Calculated properties

PBE0-D3(BJ) run on gaseous Pb(NEt2)4 finished: d_Pb-N (central atom-ligand bond) = 2.153 Å, q(Pb) of the central atom, IAO = 1.21 e, Bader charge of the central Pb atom = 1.68 e